When a sheet of CrPCl (bilayer, one layer rotated by 180°, P directly above P) is calculated with HSE06 (remark: doubtful), the EA is 6.18 eV.